Calculations on an isolated neutral Cr–Tl atom pair (lowest-energy state found, classical scattering from the repulsive branch, as a function of c.m. collision energy) with scalar-relativistic ωB97M-V (remark: not checked against measurements) yield a momentum-transfer cross section (at 100 eV) of 4.84 Å², a momentum-transfer cross section (at 300 eV) of 2.95 Å², a momentum-transfer cross section (at 1000 eV) of 1.63 Å² and a momentum-transfer cross section (at 3000 eV) of 0.886 Å². Calculations on an isolated neutral Zr–Lu atom pair (lowest-energy state found, classical scattering from the repulsive branch, as a function of c.m. collision energy) with scalar-relativistic PBE0 (remark: not checked against measurements) yield a momentum-transfer cross section (at 100 eV) of 4.87 Å², a momentum-transfer cross section (at 300 eV) of 3.17 Å², a momentum-transfer cross section (at 1000 eV) of 1.83 Å² and a momentum-transfer cross section (at 3000 eV) of 1.02 Å².